Calculations on La3Cu4Zn7 (C2/m) with r²SCAN+SOC yield a density of states within about 0.4 eV of the Fermi energy of 0.518 states/eV per atom.
Calculations on the neutral B interstitial in Mg3Y3AuAgCu (P3, no. 143) (supercell of 27 atoms) with r²SCAN+D3(BJ) yield a density of states within about 0.4 eV of the Fermi energy of 0.686 states/eV per atom.
Calculations on CrCo7 (P-6m2, no. 187) with r²SCAN (remark: doubtful) yield a density of states within about 0.4 eV of the Fermi energy of 0.787 states/eV per atom, a spin polarisation near the Fermi level of -62.72 % and a largest local magnetic moment (spin contribution) of 2.987 μB.
With PBEsol, we obtain for a neutral Cu vacancy (site 3 of 3) in YZr2Cu9 (R-3m, no. 166) (supercell of 36 atoms) (remark: doubtful: the average over energy may be far from the value at the Fermi level itself, and can even change the other way) a density of states within about 0.4 eV of the Fermi energy of 0.711 states/eV per atom.